Task: estimate the DFT-r2SCAN result for KTi13Ta3C11O8 (P3m1).
Answer: shear modulus 47 GPa and Young's modulus 120 GPa

Task: estimate the r²SCAN+rVV10 result for BaGeF6 (R-3m).
Answer: shear modulus 30 GPa and Young's modulus 78 GPa